Computed values

Formula	System	Theory	Remark	Energy barrier to polarisation reversal, ΔEb [meV per formula unit]
polar orthorhombic (Pca21) HfO2 with Y on 3.12% of the cation sites and F on 1.56% of the anion sites	stress-free, one quasi-random Hf31YO63F cell, lowest unconstrained path found for polarization reversal in 32 formula units	HSE06 on r2SCAN+rVV10 geometries	not checked against measurements	68.0